Calculations on Y₂Ni₆B in Fm3̄m with MACE-MPA-0 (machine-learned potential) yield a lowest optical phonon at the zone centre (negative if imaginary) of 54.34 cm⁻¹.
Calculations on Co₅CuAl₆ in Cmmm with PBEsol yield a lowest optical phonon at the zone centre (negative if imaginary) of 112.8 cm⁻¹.
With PBEsol, we obtain for VIrGa in P6̄2m a lowest optical phonon at the zone centre (negative if imaginary) of 83.37 cm⁻¹.
Calculations on YSc2Hf3N6 in C2/m with PET-MAD-S 1.6 (machine-learned potential) yield a lowest optical phonon at the zone centre (negative if imaginary) of 134.7 cm⁻¹.
With MACE-MPA-0 (machine-learned potential), we obtain for HfRhCuZn in F-43m a lowest optical phonon at the zone centre (negative if imaginary) of 114.9 cm⁻¹.
Calculations on Sc₃Ru₃Ge₂Si in P6̄2m with SevenNet-0 (machine-learned potential) yield a lowest optical phonon at the zone centre (negative if imaginary) of 83.96 cm⁻¹.
Calculations on InSiO₃ in P3̄1m with PBEsol yield a lowest optical phonon at the zone centre (negative if imaginary) of 129.2 cm⁻¹.
With PET-OMAD-S (machine-learned potential), we obtain for Cd5SSe4 in I-4 a lowest optical phonon at the zone centre (negative if imaginary) of 45.17 cm⁻¹.